Computed values

According to transition-state theory on r2SCAN+rVV10 (no better than guessing on published processes), the initial uptake of (1-ethyl-1,4-cyclohexadiene)(ethylbenzene)ruthenium with no inhibitor on bare Ru(0001) vs. a-HfO2 (6.7 OH/nm²) (precursor at 10 Pa) (remark: this method missed its lab check on sticking probabilities; first steps on ideal surfaces, not a film's selectivity; one patch of a glass that a learned potential made; the limits are for a further step that takes 1 s or no time; this approach missed its lab check on selectivity; uptake on HfO2 may be too low; uptake on Ru(0001) may be too high) has a lower estimate of log10 of the relative uptake rate, Ru(0001) vs. HfO2, at T = 150 °C of 0.0, a lower estimate of log10 of the relative uptake rate, Ru(0001) vs. HfO2, at T = 250 °C of 7.6, a lower estimate of log10 of the relative uptake rate, Ru(0001) vs. HfO2, at T = 350 °C of 7.4, an upper limit of the common logarithm of the uptake rate on Ru(0001) divided by that on HfO2, 150 °C of 10.3, an upper limit of the common logarithm of the uptake rate on Ru(0001) divided by that on HfO2, 250 °C of 12.2 and an upper limit of the common logarithm of the uptake rate on Ru(0001) divided by that on HfO2, 350 °C of 13.5.